Al4C2Si, slab cut parallel to the (11-20) plane, thickness ≈ 7 Å, indices referred to the ordered cell, Sn substituted for the outermost Si | PBEsol | conduction band minimum below the vacuum level: 4.1 eV